DFT results

Crystal; Symmetry; System; Theory; Minimum C-N bond distance at the defect site [Å]; Total spin moment m_spin [μB]
BN; F-43m; C on B's site next to a vacancy of B, charge 0, Cs symmetry; r²SCAN; 1.403; 2